Si(NH2)2F2 in C2/m, no. 12; HSE06 hybrid DFT; calculated least direct gap 7.51 eV
α-quartz beryllium fluoride(01-11) surface in P3_121, no. 152; r2SCAN+U; surface energy 0.85 J/m²
BaPd5 in P6/mmm; r2SCAN, with independent particles; film's extinction coefficient k at 365 nm 2.48; film's refractive index n at 365 nm 1.73
UCoSn in P-62m, no. 189; r2SCAN meta-GGA; calculated band gap 0.00 eV [experiment: band gap = 0 eV (ZrNiAl type, a metal, no gap)]